Q: What does r²SCAN give for tetragonal Y₂TiRuSi₂ in P4̄m2, no. 115?
A: The real part of the relative permittivity at 633 nm is -1.2 and the dielectric loss factor ε″ at 633 nm wavelength is 18.

Task: estimate the r²SCAN result for Ca2CuIn6Sn2 in P4/mmm.
Answer: real part of the relative permittivity at 633 nm -21 and dielectric loss factor ε″ at 633 nm wavelength 24

Q: What does r²SCAN give for BiPtGaO6 in P-31c?
A: The real part of the relative permittivity at 633 nm is 3.5 and the dielectric loss factor ε″ at 633 nm wavelength is 3.4.

Task: estimate the r²SCAN result for orthorhombic Rh in Cmcm, no. 63.
Answer: real part of the relative permittivity at 633 nm -31 and dielectric loss factor ε″ at 633 nm wavelength 39